At the HSE06 level, AuCs4HCl2 (P2/m) shows a shortest Au–X distance (X in the first shell) of 3.581 Å and a distance from gold to the furthest atom in its first coordination sphere of 3.590 Å.
At the LAK level, ordered AlP0.75Sb0.25 (Amm2) (uniaxial strain ε = -2.4% along [100]) shows a calculated minimum direct band gap of 0.867 eV.
According to GFN1-xTB (tight binding), B2NP (Pmn2_1) (at p = 3 GPa) has a calculated minimum direct band gap of 2.204 eV.
At the HSE06 level, Mg5HgS4Te2 (R3) shows a ΔEf of -1.14 eV per atom.